Calculated properties

Within TASK, Ag1 Ba1 Sc1 Te3 (#63) is found to have a calculated band gap of 1.03 eV.

Hf6 Sb2 V1 (#189) was studied in PBEsol+DMFT, where its largest local d moment surviving at long times in the paramagnet equals 0.267 μ_B, its largest instantaneous d-shell moment m<sub>inst</sub> equals 1.888 μ_B and its QP mass enhancement equals 1.070.

Within GLLB-SC, Mg2 Pb1 Te4 Zn1 (#6) (remark: doubtful) is found to have a hole effective mass (harmonic mean over directions) of 0.415 mₑ.

Ca2 Cl3 Cs2 F1 H2 (#67) was studied in r2SCAN meta-GGA, where its calculated band gap equals 4.14 eV.

Within PBEsol+DMFT, Co2 Fe4 Ni3 Pt1 (#38) (pressure: 12 GPa) is found to have a largest local d moment surviving at long times in the paramagnet of 2.209 μ_B and a largest instantaneous d-shell moment m<sub>inst</sub> of 2.567 μ_B.

Co1 W1 (#221) was studied in PBEsol+DMFT (remark: not the ground state), where its largest local d moment surviving at long times in the paramagnet equals 0.804 μ_B, its largest instantaneous d-shell moment m<sub>inst</sub> equals 1.589 μ_B and its QP mass enhancement equals 1.860.

Within r2SCAN+D3(BJ), ZrPt4Se8Te2 (P3m1) (on the lattice of VPt4Se8Te2) is found to have a bulk elastic modulus of 55 GPa.

Within r2SCAN meta-GGA, Cd1 O8 Zn7 (#156) (under biaxial strain of +2% in the (11-20) plane) is found to have a total energy per atom referenced to zero strain of 5.716 meV per atom and an average in-plane normal stress (+ tensile, − compressive) of 3.883 GPa.